{"compound": "Cs2Ag3TeBr3", "space_group": "Pmm2, no. 25", "method": "r2SCAN+rVV10", "ρ_calc [g/cm3]": 5.39, "signed distance to the hull of all other phases (positive above) [meV atom⁻¹]": 77, "cohesive energy of the solid [eV/atom]": 2.97}
{"compound": "perovskite-type Sc3InB", "method": "r2SCAN+rVV10", "ρ_calc [g/cm3]": 4.25, "signed distance to the hull of all other phases (positive above) [meV atom⁻¹]": 89, "cohesive energy of the solid [eV/atom]": 4.81, "electronic DOS g(EF) [per eV per atom]": 0.83}
{"compound": "CeRh3B", "space_group": "Pm-3m", "method": "r²SCAN", "ρ_calc [g/cm3]": 10.24, "signed distance to the hull of all other phases (positive above) [meV atom⁻¹]": -1, "cohesive energy of the solid [eV/atom]": 6.09, "electronic DOS g(EF) [per eV per atom]": 0.81}
{"compound": "U2SbAs3", "space_group": "P-4m2, no. 115", "method": "r²SCAN", "ρ_calc [g/cm3]": 9.71, "signed distance to the hull of all other phases (positive above) [meV atom⁻¹]": 22, "cohesive energy of the solid [eV/atom]": 4.51, "electronic DOS g(EF) [per eV per atom]": 0.36}
{"compound": "BiNiSe", "space_group": "P213", "method": "r2SCAN+rVV10", "ρ_calc [g/cm3]": 9.72, "signed distance to the hull of all other phases (positive above) [meV atom⁻¹]": -1, "cohesive energy of the solid [eV/atom]": 3.66, "electronic DOS g(EF) [per eV per atom]": 0.47}
{"compound": "PdH", "space_group": "Fm-3m, no. 225", "method": "r2SCAN+rVV10", "ρ_calc [g/cm3]": 10.46, "signed distance to the hull of all other phases (positive above) [meV atom⁻¹]": 38, "cohesive energy of the solid [eV/atom]": 3.47, "electronic DOS g(EF) [per eV per atom]": 0.22, "measured": "cohesive energy 3.29 eV per atom"}
{"compound": "CsThAu4", "space_group": "P6/mmm, no. 191", "method": "r2SCAN+rVV10", "ρ_calc [g/cm3]": 11.29, "signed distance to the hull of all other phases (positive above) [meV atom⁻¹]": 39, "cohesive energy of the solid [eV/atom]": 4.25, "electronic DOS g(EF) [per eV per atom]": 0.57}
{"compound": "TlVO3", "space_group": "Pbcm, no. 57", "method": "GGA-PBEsol", "ρ_calc [g/cm3]": 6.18, "measured": "density 6.09 g/cm³ (290 K)"}